{"compound": "Nb2Pt9Au", "space_group": "P4/mmm, No. 123", "system": "H_i⁰, simulation box of 24 atoms", "method": "HSE12s", "DOS within ~0.4 eV of EF [states/eV per atom]": 0.239}